Computed values

BEEF-vdW predicts that In4BAs3Sb2 (R3m, No. 160) has a mean atomic volume of 29.3 A^3/atom. MACE-MPA-0 (machine-learned potential) predicts that LaNiAs2 (P4/nmm, No. 129) (remark: without LO-TO splitting) has a maximum zone-center phonon frequency (no LO-TO splitting) of 216 cm^-1. r²SCAN gives Ta7Li6 (R-3m) (on the lattice of Ta7Cu6) a density of electronic states g(E) within roughly 0.4 eV on either side of the Fermi level of 0.778 states/eV per atom. HSE predicts that RbAg2AuS2 (C2/m, No. 12) (C2/m chemical order, 67% hetero-pairs) has a mean atomic volume of 30.9 A^3/atom.